Computed values

anatase-type IrO₂, neutral N in an interstitial position (Nᵢ), 30-atom cell; r2SCAN; largest shift of a host atom: 1.017 Å
alpha-ZnAl₂S₄, neutral O in an interstitial position (Oᵢ), 28-atom cell; r2SCAN; largest shift of a host atom: 0.702 Å
2H-AuAlO₂ (P6₃/mmc, hexagonal), neutral H in an interstitial position (Hᵢ), 32-atom cell; PBEsol; largest shift of a host atom: 0.086 Å
Y2Sc2AlN5 (Cm), neutral N vacancy (next to 1 Al), 30-atom cell; PBE; largest shift of a host atom: 0.103 Å
neighborite (NaMgF₃), neutral F vacancy (V_F) (4-fold site), 40-atom cell; r2SCAN; largest shift of a host atom: 0.070 Å
Si3Ge (Imm2), neutral Si interstitial, 32-atom cell; r2SCAN; largest shift of a host atom: 0.108 Å
M'-YTaO4 (P2/c), neutral Li interstitial, 24-atom cell; PBE; largest shift of a host atom: 0.243 Å
Ga₄TeSe₂S (P3m1, trigonal), neutral S self-interstitial (Sᵢ), 32-atom cell; r²SCAN+D3(BJ); largest shift of a host atom: 1.349 Å
Hf3Si3P8 (Imm2), neutral P interstitial, 28-atom cell; LDA; largest shift of a host atom: 0.218 Å
MgO (Fm-3m), neutral H interstitial, 32-atom cell; PBE; largest shift of a host atom: 0.113 Å
Hf₂ZrTiO₈ (I4̄2m, tetragonal), neutral O vacancy (V_O) (4-fold site), 24-atom cell; PBE; largest shift of a host atom: 0.185 Å
HfZrO₄ (I4₁/a, tetragonal), neutral Hf self-interstitial (Hfᵢ), 24-atom cell; r2SCAN; largest shift of a host atom: 2.466 Å
tetragonal WSi2 (I4/mmm), neutral O interstitial, under -2.4% of biaxial strain in the (001) plane, 27-atom cell; PBE; largest shift of a host atom: 0.238 Å
ZnO (P4₂/mnm, tetragonal), neutral Li in an interstitial position (Liᵢ), 32-atom cell; r2SCAN; largest shift of a host atom: 0.306 Å
Ag₉InSnSb (P4mm, tetragonal), neutral B in an interstitial position (Bᵢ), 24-atom cell; PBE; largest shift of a host atom: 0.261 Å